Relaxed structures from a DFT study of Sr on Al's site in AlN (P63mc)

They can include metastable forms and reference structures, such as a clean host or a free molecule. Learned potentials proposed many of the starting structures, and made any amorphous part.

A periodic cell (Al79N80Sr, net moment 1 μB), relaxed in HSE06:
160
Lattice="-12.4285 0 0 6.2142 -5.3817 9.9579 -1.5536 13.4542 0" pbc="T T T"
Al -6.213 1.799 0.004
Al -3.104 1.795 0.011
Al -10.876 4.492 0.011
Al -7.772 4.478 0.007
Al -4.653 4.478 0.006
Al -1.557 4.488 0.012
Al -12.433 7.175 -0.001
Al -1.558 9.858 0.005
Al -3.108 12.564 0.015
N -8.216 10.128 1.716
N -6.21 6.847 1.789
N -4.388 10.024 1.793
N -10.883 -0.887 1.89
N -4.661 -0.915 1.897
N -7.815 -0.84 1.889
N -1.516 -0.839 1.907
N -9.346 1.793 1.892
N -6.211 1.781 1.902
N -3.097 1.782 1.911
N 0.01 1.816 1.898
N -7.799 4.414 1.903
N -4.624 4.419 1.903
N -10.876 4.493 1.909
N -1.551 4.485 1.912
N -9.304 7.182 1.898
N -3.108 7.174 1.903
N 0.005 7.17 1.906
N -10.929 9.878 1.885
N -1.505 9.865 1.899
Sr -6.347 9.038 2.434
Al -10.886 0.897 2.484
Al -7.791 0.939 2.485
Al -4.652 0.897 2.487
Al -1.529 0.922 2.496
Al -9.346 3.568 2.493
Al -6.208 3.577 2.482
Al -3.088 3.566 2.502
Al 0.003 3.597 2.493
Al -7.765 6.192 2.482
Al -4.649 6.212 2.48
Al -10.872 6.273 2.493
Al -1.557 6.277 2.494
Al -9.465 8.945 2.515
Al -3.059 8.989 2.484
Al -0.015 8.959 2.498
Al -10.899 11.675 2.481
Al -4.593 11.701 2.486
Al -1.55 11.66 2.478
Al -7.826 11.808 2.515
N -9.319 -1.795 4.382
N -6.216 -1.802 4.39
N -3.103 -1.796 4.393
N 0.003 -1.798 4.383
N -7.769 0.897 4.383
N -4.663 0.886 4.385
N -1.545 0.902 4.398
N 1.549 0.896 4.389
N -9.33 3.584 4.395
N -6.214 3.581 4.385
N -3.1 3.583 4.404
N 0.001 3.593 4.397
N -7.761 6.274 4.388
N -4.664 6.274 4.39
N -1.553 6.279 4.399
N 1.563 6.283 4.393
N -9.31 8.976 4.389
N -3.105 8.975 4.394
N 0.008 8.97 4.392
N -6.216 8.97 4.768
Al -7.777 -0.891 4.988
Al -4.652 -0.905 4.988
Al -1.546 -0.898 4.976
Al 1.55 -0.9 4.973
Al -9.324 1.79 4.974
Al -6.214 1.79 4.975
Al -3.108 1.784 4.971
Al 0.004 1.8 4.987
Al -7.768 4.478 4.974
Al -4.663 4.482 4.971
Al -1.55 4.484 4.988
Al 1.553 4.486 4.986
Al -9.305 7.172 4.984
Al -3.118 7.182 4.971
Al 0.005 7.179 4.973
Al -1.551 9.867 4.982
Al 1.551 9.873 4.991
Al -6.21 7.15 5.059
Al -7.784 9.879 5.092
Al -4.638 9.876 5.058
N -3.068 -3.561 6.945
N 0.009 -3.587 6.883
N 3.107 -3.587 6.883
N -7.77 -0.891 6.881
N -4.664 -0.901 6.886
N -1.547 -0.897 6.873
N 1.556 -0.905 6.869
N -6.216 1.79 6.874
N -3.114 1.78 6.862
N 0.004 1.8 6.893
N 3.11 1.787 6.863
N -7.772 4.479 6.869
N -4.668 4.48 6.868
N -1.552 4.485 6.904
N 1.549 4.486 6.891
N -6.218 7.126 6.947
N -9.313 7.182 6.879
N -3.12 7.185 6.873
N 0.005 7.186 6.864
N -6.258 -3.559 6.96
Al -3.129 3.571 7.428
Al -1.556 6.306 7.429
Al -6.212 8.968 7.407
Al -6.222 -1.774 7.504
Al -3.1 -1.779 7.491
Al 0.002 -1.793 7.47
Al 3.108 -1.793 7.474
Al -7.77 0.9 7.471
Al -4.666 0.894 7.468
Al -1.559 0.891 7.451
Al 1.565 0.887 7.452
Al -6.222 3.584 7.459
Al 0.006 3.586 7.496
Al 3.112 3.576 7.45
Al -7.778 6.262 7.493
Al -4.655 6.265 7.483
Al 1.556 6.292 7.453
Al -3.094 8.976 7.487
Al 0.002 8.975 7.471
Al 3.093 8.968 7.503
N -4.665 -4.485 9.347
N -1.579 0.881 9.335
N 1.58 0.878 9.333
N -3.148 3.571 9.317
N 3.124 3.569 9.332
N -1.562 6.326 9.319
N 1.552 6.309 9.336
N -1.551 -4.472 9.379
N 1.555 -4.477 9.373
N 4.656 -4.483 9.388
N -6.215 -1.778 9.392
N -3.116 -1.783 9.381
N 0.001 -1.79 9.372
N 3.114 -1.799 9.369
N -4.666 0.899 9.37
N 4.662 0.895 9.371
N -6.224 3.582 9.357
N -0.015 3.595 9.445
N -7.782 6.269 9.386
N -4.655 6.274 9.38
Al -1.627 4.528 9.788
Al -6.208 -3.585 9.948
Al -3.122 -3.585 9.941
Al 0.003 1.714 9.928
Al -3.107 1.789 9.939
Al -4.684 4.481 9.94
Al 1.617 4.521 9.93
Al -6.222 7.183 9.941
Al -3.118 7.196 9.947
Al 0.002 7.18 9.941
Al 3.105 1.792 9.954

A periodic cell (Al79N80Sr, charge +1, net moment 2 μB), relaxed in HSE06:
160
Lattice="-12.4285 0 0 6.2142 -5.3817 9.9579 -1.5536 13.4542 0" pbc="T T T"
Al -12.528 1.9 0.036
Al -9.233 1.923 0.033
Al -10.878 4.512 0.001
Al -7.738 4.515 0.004
Al -4.663 4.476 0.001
Al -1.578 4.511 0
Al -9.304 7.146 0.006
Al -12.437 7.177 0
Al -6.202 7.176 0.005
Al -3.128 7.154 0.009
Al -10.836 9.73 0.028
Al -1.607 9.831 0
Al -7.748 9.852 0.004
Al -4.664 9.863 0.003
Al -3.154 12.526 0.003
Al -9.181 12.575 0.033
Al -6.2 12.561 0.009
N -7.78 -0.902 1.902
N -4.668 -0.894 1.903
N -1.553 -0.901 1.906
N -9.331 1.792 1.901
N -6.226 1.783 1.89
N -3.105 1.786 1.895
N 0.006 1.792 1.906
N -10.876 4.485 1.895
N -7.768 4.485 1.902
N -4.662 4.478 1.906
N -1.55 4.481 1.896
N -9.318 7.172 1.904
N -6.211 7.175 1.912
N -3.112 7.165 1.913
N 0.002 7.183 1.897
N -10.876 9.873 1.9
N -7.768 9.867 1.907
N -4.665 9.868 1.91
N -1.555 9.868 1.903
N -10.872 -0.894 2.224
Al -7.774 0.896 2.507
Al -4.663 0.899 2.489
Al -1.554 0.887 2.499
Al -9.326 3.599 2.5
Al -6.217 3.579 2.481
Al -3.102 3.581 2.481
Al 0.001 3.596 2.503
Al -10.878 6.28 2.488
Al -7.763 6.279 2.498
Al -4.664 6.272 2.498
Al -1.549 6.277 2.482
Al -9.32 8.965 2.493
Al -6.212 8.966 2.497
Al -3.106 8.968 2.48
Al -0.01 8.974 2.499
Al -7.764 11.66 2.5
Al -4.662 11.666 2.49
Al -10.88 0.914 2.59
Al -10.866 11.648 2.589
Al -1.569 11.65 2.558
N -6.215 -1.78 4.387
N -3.111 -1.779 4.384
N -0.032 -1.814 4.449
N -7.775 0.898 4.398
N -4.662 0.902 4.387
N -1.546 0.899 4.395
N -9.323 3.59 4.388
N -6.218 3.575 4.373
N -3.096 3.58 4.377
N 0.002 3.593 4.395
N -7.761 6.279 4.404
N -4.663 6.274 4.416
N -1.542 6.274 4.377
N 1.554 6.274 4.381
N -9.328 8.967 4.379
N -6.215 8.97 4.417
N -3.101 8.97 4.374
N 0.002 8.972 4.397
N -9.287 -1.815 4.462
N 1.553 0.939 4.462
Al 1.55 -0.897 4.945
Al -4.658 4.453 4.94
Al -3.084 7.182 4.938
Al -7.791 9.882 4.948
Al -4.639 9.884 4.941
Al -7.761 -0.889 5.009
Al -4.66 -0.89 4.975
Al -1.559 -0.89 4.996
Al -9.316 1.808 5.013
Al -6.216 1.79 4.981
Al -3.103 1.789 4.974
Al -0.008 1.809 5.011
Al -7.766 4.473 4.966
Al -1.551 4.485 4.973
Al 1.555 4.486 4.986
Al -9.329 7.176 4.965
Al -6.218 7.173 4.989
Al 0.007 7.174 4.972
Al -1.554 9.858 4.998
Al 1.556 9.852 5.009
N -6.246 -3.561 6.838
N -3.074 -3.559 6.836
N -4.653 4.441 6.832
N -9.337 7.188 6.849
N -3.069 7.188 6.832
N 0.004 -3.595 6.897
N 3.106 -3.595 6.902
N -7.769 -0.883 6.897
N -4.661 -0.895 6.878
N -1.549 -0.884 6.889
N 1.554 -0.898 6.871
N -6.214 1.789 6.881
N -3.102 1.783 6.874
N -0.003 1.803 6.9
N 3.111 1.796 6.899
N -7.766 4.458 6.851
N -1.551 4.483 6.876
N 1.559 4.487 6.884
N 0.008 7.176 6.869
N -6.199 7.184 6.964
Al -4.588 6.233 7.301
Al -6.214 9.055 7.303
Al -7.833 6.237 7.445
Al -1.531 6.276 7.447
Al -3.103 8.97 7.443
Al -6.222 -1.773 7.457
Al -3.096 -1.768 7.453
Al 0.007 -1.79 7.455
Al 3.1 -1.79 7.46
Al -7.77 0.906 7.48
Al -4.659 0.901 7.465
Al -1.547 0.903 7.475
Al 1.553 0.891 7.464
Al -6.217 3.582 7.454
Al -3.093 3.569 7.451
Al 0.006 3.591 7.478
Al 3.104 3.582 7.483
Al 1.554 6.279 7.469
Al 0.002 8.962 7.471
Al 3.105 8.966 7.463
N -4.663 -4.009 9.203
N -4.258 6.044 9.2
N 4.427 6.14 9.278
N -1.582 -4.497 9.364
N 1.547 -4.49 9.372
N 4.671 -4.493 9.372
N -0.003 -1.801 9.367
N 3.106 -1.798 9.37
N -6.23 -1.739 9.359
N -3.086 -1.725 9.358
N -4.661 0.913 9.368
N -1.537 0.904 9.374
N 1.545 0.877 9.372
N 4.655 0.909 9.378
N -3.069 3.546 9.358
N 3.074 3.539 9.38
N -6.216 3.6 9.364
N 0.005 3.582 9.376
N -1.508 6.263 9.354
N 1.511 6.273 9.367
Sr -6.1 7.246 9.86
Al 0.008 -3.583 9.952
Al 3.099 -3.591 9.954

A periodic cell (Al79N80Sr, charge +2, net moment 3 μB), relaxed in HSE06:
160
Lattice="-12.4285 0 0 6.2142 -5.3817 9.9579 -1.5536 13.4542 0" pbc="T T T"
Al -12.442 1.802 0.013
Al -3.092 1.796 0.002
Al -10.889 4.5 0.009
Al -7.759 4.49 0.012
Al -9.321 7.171 -0.001
Al -3.103 7.184 0.014
Al -10.879 9.844 0.006
Al -7.769 9.849 0
Al -4.657 9.867 0.012
Al -1.556 9.868 0.012
Al -12.428 12.555 0.019
Al -6.21 12.566 0.004
Al -9.412 1.854 0.114
Al -6.119 1.851 0.074
Al -9.319 12.448 0.112
N -10.867 -0.893 1.903
N -4.674 -0.892 1.895
N -1.549 -0.89 1.888
N -6.208 1.798 1.944
N -3.106 1.788 1.899
N 0.006 1.789 1.901
N -10.872 4.484 1.901
N -7.773 4.482 1.905
N -4.663 4.471 1.891
N -1.549 4.469 1.89
N -9.323 7.176 1.896
N -6.227 7.168 1.884
N -3.106 7.178 1.934
N 0.008 7.173 1.888
N -10.877 9.871 1.894
N -7.779 9.873 1.889
N -4.661 9.866 1.93
N -1.558 9.867 1.919
N -7.772 -0.916 1.964
N -9.338 1.805 1.965
Al -10.892 0.888 2.529
Al -7.77 0.897 2.522
Al -4.647 0.894 2.508
Al -1.551 0.899 2.492
Al -9.325 3.611 2.527
Al -6.22 3.603 2.507
Al -3.105 3.583 2.482
Al 0.005 3.583 2.491
Al -10.873 6.28 2.491
Al -7.777 6.279 2.489
Al -4.681 6.263 2.453
Al -1.531 6.26 2.455
Al -9.329 8.966 2.485
Al -6.237 8.956 2.454
Al -3.102 8.973 2.504
Al 0.005 8.961 2.48
Al -10.896 11.645 2.528
Al -7.754 11.649 2.517
Al -4.66 11.685 2.458
Al -1.555 11.67 2.485
N -3.115 -1.754 4.35
N -4.694 6.249 4.348
N -1.523 6.25 4.35
N -6.252 8.954 4.348
N -9.33 -1.799 4.41
N -6.215 -1.795 4.403
N 0 -1.771 4.371
N -7.774 0.895 4.406
N -4.665 0.907 4.395
N -1.551 0.902 4.392
N 1.554 0.898 4.408
N -9.323 3.594 4.41
N -6.229 3.583 4.395
N -3.108 3.585 4.385
N 0.011 3.578 4.387
N -7.774 6.276 4.391
N 1.555 6.274 4.392
N -9.33 8.964 4.379
N 0.013 8.956 4.367
N -3.123 8.961 4.491
Al -3.107 7.091 4.814
Al -4.732 9.908 4.82
Al -6.223 7.169 4.948
Al -7.775 -0.897 4.991
Al -4.672 -0.879 4.97
Al -1.55 -0.89 4.966
Al 1.554 -0.889 4.998
Al -9.323 1.799 4.995
Al -6.224 1.792 4.984
Al -3.105 1.792 4.977
Al 0.003 1.791 4.987
Al -7.773 4.487 4.987
Al -4.671 4.458 4.958
Al -1.542 4.46 4.957
Al 1.552 4.485 4.987
Al -9.326 7.175 4.973
Al 0.006 7.173 4.963
Al -7.793 9.863 4.962
Al -1.493 9.903 4.965
Al 1.554 9.86 4.982
N -3.496 -3.362 6.724
N -3.107 6.714 6.718
N 0.213 -3.462 6.809
N -6.261 -3.574 6.863
N 3.148 -3.583 6.876
N -7.773 -0.888 6.886
N -4.697 -0.857 6.87
N -1.551 -0.908 6.877
N 1.585 -0.849 6.89
N -6.232 1.789 6.882
N -3.105 1.777 6.877
N 0.008 1.784 6.887
N 3.114 1.814 6.892
N -4.682 4.414 6.864
N -1.535 4.425 6.865
N -7.767 4.492 6.887
N 1.553 4.489 6.889
N -9.316 7.176 6.881
N -6.193 7.184 6.874
N -0.004 7.18 6.879
Sr -3.222 8.896 7.428
Al -6.234 -1.78 7.467
Al 0.053 -1.753 7.461
Al 3.111 -1.79 7.465
Al -3.147 -1.651 7.49
Al -7.78 0.897 7.478
Al -4.677 0.928 7.469
Al -1.545 0.899 7.466
Al 1.574 0.918 7.481
Al -6.247 3.558 7.475
Al -3.104 3.558 7.463
Al 0.027 3.56 7.476
Al 3.108 3.596 7.48
Al -4.755 6.146 7.486
Al -1.45 6.168 7.483
Al -7.78 6.271 7.47
Al 1.564 6.278 7.472
Al -6.361 8.948 7.491
Al 0.053 8.997 7.459
Al 3.091 8.963 7.473
N -4.647 -4.482 9.364
N 1.558 -4.481 9.368
N 4.67 -4.487 9.367
N -6.208 -1.797 9.365
N -3.105 -1.799 9.367
N 0.002 -1.789 9.37
N 3.109 -1.799 9.367
N -4.66 0.9 9.364
N -1.556 0.891 9.363
N 1.56 0.907 9.384
N 4.657 0.898 9.381
N -6.22 3.591 9.372
N -3.108 3.588 9.361
N 0.003 3.591 9.376
N 3.108 3.595 9.384
N -7.756 6.283 9.369
N -4.652 6.283 9.36
N -1.561 6.285 9.36
N 1.551 6.281 9.375
N -1.555 -4.486 9.779
Al 1.567 -0.889 9.952
Al 4.66 -0.901 9.952
Al -6.215 1.792 9.955
Al -0.004 1.788 9.95
Al 3.112 7.177 9.955

A periodic cell (Al79N80Sr, charge +1, net moment 2 μB), relaxed in HSE06:
160
Lattice="-12.4285 0 0 6.2142 -5.3817 9.9579 -1.5536 13.4542 0" pbc="T T T"
Al -12.441 1.797 0.008
Al -3.093 1.791 -0.001
Al -10.89 4.496 0.007
Al -7.758 4.483 0.008
Al -3.103 7.18 0.012
Al -4.655 9.86 0.011
Al -1.556 9.862 0.011
Al -12.42 12.544 0.005
Al -9.413 1.847 0.123
Al -6.115 1.844 0.084
Al -9.317 12.438 0.084
N -10.868 -0.894 1.897
N -4.672 -0.892 1.889
N -1.549 -0.89 1.885
N -3.104 1.789 1.898
N 0.005 1.789 1.899
N -10.872 4.481 1.898
N -7.772 4.477 1.902
N -4.66 4.474 1.892
N -1.551 4.471 1.891
N -9.323 7.169 1.894
N -6.222 7.16 1.885
N -3.105 7.176 1.917
N 0.005 7.165 1.887
N -10.877 9.865 1.888
N -7.778 9.866 1.885
N -4.66 9.863 1.927
N -1.558 9.863 1.915
N -7.771 -0.918 1.953
N -9.342 1.805 1.972
N -6.203 1.801 1.951
Al -10.894 0.885 2.527
Al -7.768 0.893 2.515
Al -4.645 0.892 2.508
Al -1.552 0.898 2.491
Al -9.325 3.611 2.529
Al -6.214 3.606 2.514
Al -3.105 3.585 2.49
Al 0.001 3.585 2.494
Al -10.876 6.278 2.492
Al -7.773 6.276 2.489
Al -4.667 6.269 2.475
Al -1.542 6.265 2.476
Al -9.328 8.962 2.48
Al -6.236 8.951 2.45
Al -3.102 8.963 2.518
Al 0.005 8.955 2.475
Al -10.894 11.642 2.514
Al -7.754 11.645 2.504
Al -4.661 11.682 2.452
Al -1.554 11.666 2.478
N -3.118 -1.751 4.343
N -6.255 8.951 4.341
N -9.329 -1.802 4.402
N -6.215 -1.797 4.395
N 0.001 -1.768 4.362
N -7.773 0.894 4.401
N -4.664 0.908 4.395
N -1.552 0.901 4.391
N 1.553 0.898 4.406
N -9.322 3.594 4.41
N -6.224 3.588 4.397
N -3.107 3.586 4.39
N 0.009 3.578 4.388
N -7.773 6.274 4.39
N -4.684 6.258 4.36
N -1.53 6.257 4.36
N 1.556 6.271 4.39
N -9.33 8.96 4.375
N 0.017 8.951 4.358
N -3.122 8.973 4.473
Al -4.73 9.904 4.811
Al -7.776 -0.9 4.984
Al -4.674 -0.879 4.966
Al -1.551 -0.894 4.96
Al 1.554 -0.893 4.992
Al -9.322 1.798 4.991
Al -6.223 1.797 4.984
Al -3.105 1.795 4.98
Al 0.002 1.793 4.989
Al -7.77 4.487 4.991
Al -4.665 4.472 4.981
Al -1.545 4.471 4.98
Al 1.55 4.484 4.99
Al -3.104 7.097 4.952
Al -9.325 7.17 4.975
Al -6.216 7.166 4.958
Al 0 7.168 4.971
Al -7.792 9.859 4.957
Al -1.495 9.896 4.955
Al 1.552 9.855 4.979
N -3.538 -3.34 6.702
N 0.253 -3.444 6.785
N -3.104 6.866 6.781
N -6.266 -3.577 6.861
N 3.154 -3.589 6.874
N -7.775 -0.892 6.88
N -1.553 -0.917 6.875
N -4.709 -0.845 6.866
N 1.593 -0.844 6.884
N -6.237 1.79 6.881
N -3.105 1.776 6.878
N 0.011 1.777 6.887
N 3.116 1.812 6.887
N -4.691 4.41 6.878
N -1.519 4.416 6.878
N -7.769 4.487 6.887
N 1.557 4.48 6.889
N -9.316 7.167 6.882
N -6.199 7.176 6.876
N 0.001 7.17 6.881
Al -4.663 6.186 7.447
Al -1.537 6.204 7.444
Al 0.053 8.982 7.448
Al -6.237 -1.783 7.463
Al 0.067 -1.751 7.452
Al 3.111 -1.797 7.46
Al -3.164 -1.646 7.48
Al -7.779 0.895 7.473
Al -4.681 0.936 7.467
Al -1.545 0.898 7.464
Al 1.576 0.919 7.478
Al -6.239 3.566 7.476
Al -3.101 3.571 7.457
Al 0.021 3.562 7.477
Al 3.11 3.594 7.477
Al -7.768 6.266 7.469
Al 1.553 6.27 7.47
Al -6.361 8.937 7.48
Sr -3.234 9.03 7.467
Al 3.092 8.954 7.469
N -4.646 -4.484 9.36
N 1.558 -4.485 9.365
N 4.67 -4.491 9.366
N -6.21 -1.8 9.363
N -3.106 -1.807 9.361
N 0.004 -1.797 9.366
N 3.109 -1.803 9.364
N -4.661 0.895 9.363
N -1.555 0.884 9.362
N 1.562 0.9 9.378
N 4.656 0.891 9.374
N -6.224 3.581 9.375
N -3.107 3.579 9.361
N 0.009 3.578 9.38
N 3.109 3.59 9.379
N -7.758 6.278 9.37
N -4.656 6.27 9.361
N -1.554 6.269 9.361
N 1.554 6.274 9.376
N -1.553 -4.489 9.809
Al -1.55 4.466 9.946
Al -0.003 7.172 9.948
Al 1.568 -0.891 9.955
Al 4.658 -0.902 9.954
Al -6.219 1.787 9.956
Al -3.106 1.788 9.954
Al 0.001 1.781 9.952
Al -4.666 4.463 9.951
Al 3.112 7.171 9.951

A periodic cell (Al79N80Sr, net moment 1 μB), relaxed in HSE06:
160
Lattice="-12.4285 0 0 6.2142 -5.3817 9.9579 -1.5536 13.4542 0" pbc="T T T"
Al -12.522 1.92 0.024
Al -9.222 1.918 0.022
Al -7.73 4.512 0.001
Al -9.303 7.152 0.008
Al -6.201 7.176 0
Al -3.126 7.152 0.004
Al -4.662 9.863 0
Al -6.211 12.558 0.009
N -7.77 -0.905 1.9
N -4.657 -0.893 1.905
N -1.544 -0.903 1.901
N -9.329 1.789 1.896
N -6.218 1.783 1.889
N -3.097 1.787 1.892
N 0.014 1.791 1.899
N -10.874 4.481 1.894
N -7.762 4.48 1.9
N -4.657 4.475 1.897
N -1.549 4.48 1.894
N -9.314 7.161 1.907
N -6.208 7.172 1.905
N -3.11 7.16 1.905
N 0.004 7.175 1.898
N -10.87 9.863 1.9
N -7.762 9.863 1.907
N -4.659 9.865 1.909
N -1.552 9.863 1.902
N -10.871 -0.897 2.281
Al -7.767 0.883 2.492
Al -4.657 0.898 2.486
Al -1.547 0.885 2.494
Al -9.321 3.595 2.495
Al -6.21 3.576 2.48
Al -3.1 3.581 2.483
Al 0.003 3.596 2.502
Al -10.875 6.277 2.487
Al -7.758 6.276 2.497
Al -4.661 6.269 2.495
Al -1.549 6.277 2.485
Al -9.322 8.962 2.479
Al -6.21 8.964 2.494
Al -3.101 8.961 2.478
Al 0.003 8.973 2.488
Al -7.764 11.663 2.485
Al -4.657 11.664 2.486
Al -10.872 0.916 2.602
Al -10.855 11.639 2.568
Al -1.567 11.639 2.569
N -6.208 -1.78 4.381
N -3.106 -1.78 4.381
N -7.771 0.9 4.391
N -4.656 0.902 4.385
N -1.543 0.9 4.392
N -9.321 3.59 4.383
N -6.211 3.576 4.37
N -3.097 3.583 4.377
N 0 3.594 4.394
N -7.757 6.276 4.401
N -4.664 6.272 4.4
N -1.547 6.273 4.379
N 1.553 6.271 4.381
N -9.323 8.961 4.373
N -6.21 8.968 4.412
N -3.099 8.961 4.373
N 0.004 8.967 4.394
N -9.276 -1.822 4.457
N -0.039 -1.823 4.457
N 1.555 0.947 4.47
Al 1.556 -0.903 4.917
Al -7.787 9.88 4.938
Al -4.634 9.88 4.938
Al -7.756 -0.891 4.998
Al -4.657 -0.891 4.97
Al -1.559 -0.891 4.998
Al -9.309 1.809 5.012
Al -6.212 1.792 4.978
Al -3.101 1.794 4.977
Al -0.008 1.811 5.014
Al -7.76 4.471 4.964
Al -4.657 4.465 4.96
Al -1.554 4.487 4.982
Al 1.557 4.485 4.986
Al -9.326 7.173 4.96
Al -6.209 7.168 5.003
Al -3.097 7.173 4.959
Al 0.003 7.171 4.974
Al -1.554 9.847 4.999
Al 1.561 9.848 5
N -6.246 -3.556 6.828
N -3.068 -3.556 6.829
N -7.764 4.453 6.844
N -4.656 4.45 6.841
N -9.339 7.186 6.844
N -3.082 7.185 6.842
N 0.006 -3.6 6.896
N 3.109 -3.598 6.897
N -7.767 -0.88 6.889
N -4.656 -0.893 6.874
N -1.547 -0.881 6.889
N 1.556 -0.9 6.858
N -6.21 1.789 6.877
N -3.1 1.788 6.874
N -0.003 1.804 6.901
N 3.114 1.796 6.897
N -1.552 4.484 6.881
N 1.559 4.484 6.884
N 0.003 7.172 6.869
N -6.21 7.192 6.952
Al -6.211 9.054 7.295
Al 0.01 -1.794 7.449
Al 3.103 -1.791 7.448
Al -7.826 6.236 7.44
Al -4.595 6.234 7.438
Al -6.22 -1.77 7.451
Al -3.093 -1.77 7.452
Al -7.765 0.908 7.478
Al -4.656 0.903 7.466
Al -1.549 0.905 7.479
Al 1.555 0.887 7.457
Al -6.21 3.586 7.462
Al -3.102 3.579 7.475
Al 0.004 3.594 7.482
Al 3.109 3.585 7.485
Al -1.545 6.278 7.469
Al 1.551 6.279 7.47
Al -3.104 8.962 7.453
Al 0.004 8.957 7.47
Al 3.111 8.964 7.454
N -4.658 -3.958 9.18
N -4.391 6.113 9.258
N 4.398 6.114 9.26
N -1.571 -4.497 9.366
N 1.558 -4.489 9.37
N 4.684 -4.494 9.367
N 0.003 -1.806 9.362
N 3.111 -1.798 9.361
N -6.234 -1.723 9.353
N -3.08 -1.722 9.357
N -4.657 0.908 9.367
N -1.533 0.899 9.375
N 1.547 0.873 9.365
N 4.658 0.912 9.375
N -3.068 3.529 9.372
N 3.072 3.533 9.379
N -6.212 3.59 9.365
N 0.006 3.582 9.377
N -1.498 6.271 9.367
N 1.505 6.274 9.367
Al 0.007 -3.597 9.947
Al 3.106 -3.592 9.948
Al -4.612 4.441 9.947
Al 4.619 4.442 9.95
Sr -6.21 7.331 9.904
Al -4.66 -0.869 9.955
Al 1.554 -0.911 9.952
Al 4.636 -0.864 9.955
Al -6.212 1.803 9.957
Al -1.545 4.476 9.955
Al -3.046 7.13 9.95
Al 3.053 7.133 9.951

A periodic cell (Al79N80Sr, charge -1), relaxed in HSE06:
160
Lattice="-12.4285 0 0 6.2142 -5.3817 9.9579 -1.5536 13.4542 0" pbc="T T T"
Al -6.215 1.797 0.006
Al -3.108 1.794 0.008
Al -10.878 4.497 0.01
Al -7.774 4.483 0.009
Al -4.657 4.478 -0.001
Al -1.56 4.49 0.005
Al -10.88 9.859 0.008
Al -1.555 9.857 0.007
Al -9.32 12.563 0.016
Al -3.114 12.562 0.016
N -6.216 6.79 1.757
N -8.085 10.057 1.765
N -4.349 10.055 1.764
N -10.881 -0.887 1.888
N -4.663 -0.905 1.898
N -7.812 -0.827 1.907
N -1.512 -0.83 1.908
N -9.35 1.796 1.889
N -6.213 1.788 1.902
N -3.1 1.78 1.907
N 0.009 1.82 1.889
N -7.808 4.408 1.904
N -4.622 4.407 1.896
N -10.882 4.499 1.907
N -1.557 4.487 1.905
N -9.313 7.181 1.899
N -3.12 7.178 1.898
N -0.004 7.168 1.903
N -10.939 9.867 1.901
N -1.496 9.864 1.899
Al -10.887 0.896 2.477
Al -7.79 0.933 2.483
Al -4.662 0.89 2.485
Al -1.53 0.927 2.49
Al -9.354 3.567 2.489
Al -6.213 3.579 2.479
Al -3.088 3.561 2.497
Al 0.001 3.601 2.484
Al -7.779 6.195 2.47
Al -4.654 6.194 2.468
Al -10.871 6.287 2.489
Al -1.564 6.28 2.488
Al -9.385 9.005 2.473
Sr -6.217 8.959 2.516
Al -3.049 9.002 2.473
Al -0.003 8.96 2.499
Al -10.886 11.667 2.471
Al -7.833 11.711 2.475
Al -4.601 11.71 2.474
Al -1.549 11.66 2.471
N -9.324 -1.793 4.382
N -6.221 -1.796 4.392
N -3.108 -1.797 4.39
N -0.002 -1.797 4.38
N -7.773 0.908 4.385
N -4.665 0.892 4.386
N -1.548 0.907 4.393
N 1.545 0.898 4.384
N -9.334 3.588 4.392
N -6.215 3.587 4.383
N -3.103 3.586 4.396
N -0.002 3.595 4.387
N -7.761 6.28 4.384
N -4.673 6.279 4.383
N -1.562 6.281 4.39
N 1.556 6.285 4.391
N -9.317 8.979 4.389
N -3.117 8.978 4.389
N -0.003 8.968 4.396
N -6.218 8.97 4.869
Al -7.774 -0.889 4.972
Al -4.664 -0.905 4.976
Al -1.552 -0.895 4.968
Al 1.549 -0.901 4.965
Al -9.328 1.793 4.968
Al -6.216 1.794 4.973
Al -3.112 1.789 4.97
Al 0 1.804 4.983
Al -7.772 4.483 4.969
Al -4.663 4.484 4.973
Al -1.553 4.487 4.983
Al 1.547 4.49 4.982
Al -9.31 7.185 4.971
Al -3.124 7.183 4.971
Al -0.003 7.179 4.972
Al -1.557 9.867 4.979
Al 1.55 9.868 4.977
Al -6.217 7.139 5.086
Al -7.801 9.888 5.085
Al -4.635 9.887 5.085
N 0.004 -3.587 6.881
N 3.099 -3.587 6.878
N -7.776 -0.884 6.875
N -4.664 -0.897 6.883
N -1.55 -0.894 6.866
N 1.551 -0.905 6.863
N -6.217 1.794 6.873
N -3.115 1.787 6.858
N 0.001 1.803 6.885
N 3.106 1.79 6.857
N -7.773 4.478 6.865
N -4.662 4.479 6.868
N -1.552 4.485 6.885
N 1.546 4.487 6.884
N -9.314 7.182 6.873
N -3.12 7.182 6.873
N -0.003 7.184 6.861
N -3.054 -3.552 6.964
N -6.274 -3.549 6.965
N -6.217 7.107 6.967
Al -1.563 0.896 7.445
Al 1.561 0.889 7.444
Al -3.116 3.577 7.447
Al 3.109 3.579 7.446
Al -1.557 6.293 7.447
Al 1.552 6.294 7.447
Al -6.218 8.97 7.366
Al -6.227 -1.768 7.498
Al -3.101 -1.771 7.496
Al -0.003 -1.792 7.466
Al 3.105 -1.793 7.464
Al -7.773 0.904 7.465
Al -4.665 0.899 7.466
Al -6.217 3.589 7.463
Al -0.002 3.592 7.504
Al -7.785 6.258 7.499
Al -4.649 6.259 7.5
Al -3.091 8.97 7.499
Al -0.002 8.973 7.468
Al 3.085 8.97 7.498
N -4.667 -4.485 9.332
N -1.585 0.879 9.323
N 1.581 0.875 9.322
N -3.135 3.572 9.325
N 3.129 3.57 9.324
N -1.556 6.315 9.325
N 1.551 6.315 9.326
N -1.549 -4.481 9.386
N 1.552 -4.476 9.37
N 4.651 -4.484 9.385
N -6.217 -1.773 9.388
N -3.118 -1.781 9.384
N -0.004 -1.79 9.368
N 3.112 -1.799 9.362
N -4.668 0.902 9.367
N 4.66 0.898 9.367
N -6.218 3.587 9.357
N -0.002 3.587 9.427
N -7.785 6.269 9.39
N -4.65 6.271 9.391
Al -6.208 -3.585 9.934
Al -3.124 -3.589 9.935
Al -0.002 1.719 9.916
Al -3.106 1.797 9.946
Al 3.1 1.795 9.946
Al -1.616 4.523 9.92
Al 1.611 4.523 9.92
Al -6.219 7.184 9.936
Al -0.003 7.176 9.947
Al -6.218 1.798 9.955
